DFT results

MgZn5SSe5 (No. 6), neutral point defect V_Se (site 2 of 5), relative to the pure elements, supercell of 24 atoms by PBEsol => defect formation enthalpy ΔHf 3.76 eV
Pd3Au3Ag3In5Sn (No. 146) by HISS => calculated band gap Eg 0.00 eV
YFeIrSi2 (100) (No. 119), 8.0 Å thick film by PBEsol => WF 4.37 eV
ordered Ba0.75Sr0.25O (No. 65) by HSE06 => calculated band gap Eg 3.39 eV
KNaTl2O2 (No. 8) by SevenNet-l3i5 (machine-learned potential) (remark: without LO-TO splitting) => ω_max(Γ) 322 cm-1
Hf3ZrN3 (No. 160), point defect As_N (site 3 of 3), substituted fraction x = 1/12 by WC => DOS near EF (about ±0.4 eV) 0.436 states/eV per atom
Pb4SnSe5 (100) (No. 71), 8.6 Å thick film by PET-OMat-S (machine-learned potential) => surface energy γ 0.22 J m⁻²
PdAl4Si (No. 166) by HSE06 (remark: doubtful: it includes the strain energy of another functional's geometry) => formation energy -0.35 eV/atom
VPd3 (0001) (No. 194), 4.4 Å thick film by PBEsol+SOC (remark: doubtful: it includes the strain energy of another functional's geometry) => surface energy γ 1.86 J m⁻²
NiAg2Cu4 (100) (No. 107), 6.9 Å thick film by r2SCAN => mean distance to the closest neighbouring atom 2.484 Å, film thickness measured between the outermost atomic centers 6.056 Å, minimum nearest-neighbour distance 2.382 Å
PtPdTe2Se2 (010) (No. 14), 13.0 Å thick film by HSE06 => calculated band gap Eg 0.00 eV
isoferroplatinum (FePt3) by HSE06 (remark: not the ground state) => DOS near EF (about ±0.4 eV) 0.365 states/eV per atom, spin polarization P close to the Fermi level -20.78 %, maximum atom-resolved spin moment 3.826 μ_B [measured: ordered moment = 3.3 μB (for Fe)]